DFT results

TiPt2Al4 (0001) (R-3m), film 13.8 angstroms in thickness | r2SCAN | theoretical band gap: 0.00 eV
Be3HgZn2Te6 (P3m1) | DSH | theoretical max. energy gap near E_F: 1.746 eV | theoretical highest occupied to lowest unoccupied eigenvalue gap: 1.746 eV
Na2TlPS4 (100) (I-42m), film 3.5 angstroms in thickness | HSE06 | theoretical band gap: 2.70 eV
Ni5Sn7 (I4mm), In substituting for Sn (site 3 of 3), 1 in 21 | PBEsol | substitution energy E_sub: -0.19 eV
RhPt2Zn (I4/mmm), neutral Pt vacancy, supercell of 32 atoms | PBEsol (remark: doubtful) | net spin magnetization integrated over the cell: 0.000 μB
AgCuS6 (C2/m), sheet, 2 monolayers | r²SCAN+D3(BJ) | work function Φ: 5.15 eV
Sc3AsS2 (C2/m) | r²SCAN+rVV10 | DOS within ~0.4 eV of E_F: 0.438 states/eV per atom
HgTl (110) (Pm-3m), film 8.0 angstroms in thickness | r2SCAN | specific surface energy: 0.29 J/m²
NiSn2 (Fm-3m), neutral Ni vacancy, 24-atom simulation cell, Ni-rich chemical potentials | HSE06 (remark: doubtful: it includes the strain energy of another functional's geometry) | formation energy E_f: 1.11 eV
T′-La438, Ni-site W (site 1 of 2), site fraction 1/6 | HSE06 (remark: doubtful: differences from other cells or methods may come from unequal k-meshes, smearings or other settings) | maximum spin magnetic moment on a single atom: 1.379 μB
SrIr2Si2 (Fmmm) | r2SCAN | theoretical band gap: 0.00 eV
HfRhNiSn (F-43m) | HSE06 (remark: doubtful: it includes the strain energy of another functional's geometry) | formation enthalpy: -0.75 eV/atom